Simulation summary

According to DFT (LDA), monoclinic Y4Al2O9 has a ΔH_f of -3.74 eV per atom.